DFT results

Q: What does r2SCAN+rVV10 with PBEsol's Born charges and ε∞ give for a perovskite SrZrO₃ supercell of 8 formula units with 2 Zr replaced by Y and 1 O removed (lowest-energy configuration found, zero stress, space group Pm, pseudocubic axes a ≤ b ≤ c, single-domain response at 0 K and constant strain) (remark: not checked against measurements; the cell is polar, so this may be a frozen ferroelectric's response)?
A: The εr along a between E = −1 and +1 MV/cm is 38.4, the dielectric polarisation induced along a by a 1 MV cm⁻¹ field is 3.31 μC/cm² and the energy storage density at 1 MV/cm along the a axis is 1.65 J/cm³.

Q: What does LDA give for a SrTiO₃–SrHfO₃ perovskite superlattice with (001) orientation (3/1 superlattice, fully relaxed, space group Pc, pseudocubic axes with a ≤ b, single domain, 0 K, clamped strain) (remark: the same calculation in r2SCAN+rVV10 missed its lab check; functionals disagree on how polar it is; the cell is polar, so this may be a frozen ferroelectric's response; omits the quantum motion that keeps real SrTiO3 non-polar)?
A: The cross-plane relative permittivity εr between applied fields of ±1 MV/cm is 85.5, the polarization induced by 1 MV/cm normal to the layers, in the stiffer sense is 7.45 μC/cm², the energy density stored under 1 MV/cm along the superlattice normal, stiffer sense is 3.66 J/cm³, the polarization induced by 1 MV/cm normal to the layers, in the softer sense is 7.51 μC/cm² and the stored energy density at 1 MV/cm applied perpendicular to the layers, softer field sense is 3.69 J/cm³.

Task: estimate the PBEsol result for Dy/F co-substituted anatase TiO₂ with 1 Dy on the Ti sublattice and 1 F on the O sublattice per 16 f.u. (lowest-energy ordering among those searched, stress-free, space group Pm, ideal anatase axes with a ≤ b, single domain at 0 K, strain fixed) (remark: the same calculation in r2SCAN+rVV10 missed its lab check; functionals give different space groups; seems to include a switch that may be irreversible; the cell is polar, so this may be a frozen ferroelectric's response).
Answer: b-axis large-signal dielectric constant κ for a ±1 MV/cm field swing 96.7, induced dipole moment per unit volume along b at 1 MV/cm (dielectrically stiffer sense) 5.72 μC/cm², stored energy density at 1 MV/cm along the b axis for the stiffer field polarity 2.79 J/cm³, ΔPb from 0 to 1 MV/cm (E ∥ b, softer sense) 11.23 μC/cm² and b-axis energy storage density (ESD) at 1 MV/cm in the softer sense 3.14 J/cm³

Task: estimate the LDA result for (La, Sc) co-doped Ruddlesden-Popper Sr₄Ti₃O₁₀ (2 La on Sr sites and 2 Sc on Ti sites per 2 formula units) (most stable ordering found, relaxed to zero stress, space group P1, a ≤ b in the undistorted Ruddlesden-Popper cell, single domain at 0 K, clamped lattice) (remark: the same calculation in r2SCAN+rVV10 missed its lab check; the Ruddlesden-Popper cell can't hold tilts that may lower it).
Answer: εr along a between E = −1 and +1 MV/cm 71.4, field-induced polarization along a at 1 MV/cm (stiffer sense) 5.57 μC/cm², energy storage density at 1 MV/cm along the a axis, in the stiffer sense 2.60 J/cm³, P(1 MV/cm) − P(0) along a in the softer sense 6.90 μC/cm² and a-axis stored energy density U at 1 MV/cm for the softer polarity 3.30 J/cm³

Q: What does LDA give for TiO₂ (anatase, 16 f.u.) with Lu on 1 of the Ti sites and 1 H in interstitial positions (lowest-energy ordering among those searched, stress-free, space group Pm, ideal anatase axes with a ≤ b, single domain at 0 K, strain fixed) (remark: the same calculation in r2SCAN+rVV10 missed its lab check)?
A: The εr along a between E = −1 and +1 MV/cm is 64.9, the field-induced polarization along a at 1 MV/cm (stiffer sense) is 5.03 μC/cm², the energy storage density at 1 MV/cm along the a axis, in the stiffer sense is 2.40 J/cm³, the P(1 MV/cm) − P(0) along a in the softer sense is 6.30 μC/cm² and the a-axis stored energy density U at 1 MV/cm for the softer polarity is 2.95 J/cm³.

Task: estimate the LDA result for V-doped rutile TiO₂ (4 V on Ti sites and 1 Ti vacancy per 16 formula units) (lowest-energy arrangement identified, unstressed, C2, a ≤ b in the ideal rutile setting, single-domain constant-strain response at 0 K) (remark: the same calculation in r2SCAN+rVV10 missed its lab check; functionals disagree on how polar it is; seems to include a switch that may be irreversible; the cell is polar, so this may be a frozen ferroelectric's response; undoped rutile TiO2 comes out much too soft).
Answer: b-axis large-signal dielectric constant κ for a ±1 MV/cm field swing 194, induced dipole moment per unit volume along b at 1 MV/cm (dielectrically stiffer sense) 14.60 μC/cm², stored energy density at 1 MV/cm along the b axis for the stiffer field polarity 6.48 J/cm³, ΔPb from 0 to 1 MV/cm (E ∥ b, softer sense) 19.59 μC/cm² and b-axis energy storage density (ESD) at 1 MV/cm in the softer sense 6.50 J/cm³

Q: What does r2SCAN+rVV10 with PBEsol's Born charges and ε∞ give for a (100) superlattice of anatase TiO2 and HfO2 (2 and 1 cation planes in turn, stress-free, space group Imma, the ideal anatase cell's axes, single domain at 0 K and fixed strain) (remark: this method missed its lab check; functionals give different space groups)?
A: The cross-plane relative permittivity εr between applied fields of ±1 MV/cm is 48.4, the induced dipole moment per unit volume perpendicular to the layers at 1 MV/cm is 4.19 μC/cm² and the energy stored per unit volume at 1 MV/cm along the layer normal is 2.08 J/cm³.